Calculations on the In2(CN2)3(01-12) surface in R-3c, rhombohedral with DFT-r2SCAN yield a surface energy per unit area of 0.49 J/m^2.